Calculated properties

r²SCAN run on monoclinic cobalt diarsenide (remark: without LO-TO splitting) finished: top optical phonon = 323 cm⁻¹
rVV10 run on SnTiTe4 (space group P3m1, no. 156), +1.5% biaxial strain in the (0001) plane, other dimensions held (remark: without LO-TO splitting) finished: top optical phonon = 205 cm⁻¹
r²SCAN run on Cu2NiMn (space group I4/mmm, no. 139) (remark: without LO-TO splitting) finished: top optical phonon = 270 cm⁻¹
GGA-PBEsol run on BaNa2P2 (space group I4/mmm, no. 139) (remark: without LO-TO splitting) finished: top optical phonon = 398 cm⁻¹
r²SCAN run on BiAg3Te4 (space group I-42m, no. 121) (remark: without LO-TO splitting) finished: top optical phonon = 139 cm⁻¹
r2SCAN+D3(BJ) run on In2Se2S (space group Cm, no. 8) (remark: without LO-TO splitting) finished: top optical phonon = 304 cm⁻¹
SevenNet-l3i5 (machine-learned potential) run on Pd3Mg2Si (space group R-3m, no. 166) (remark: without LO-TO splitting) finished: top optical phonon = 380 cm⁻¹
r²SCAN run on PdV2CaO8 (space group P-3, no. 147) (remark: without LO-TO splitting) finished: top optical phonon = 982 cm⁻¹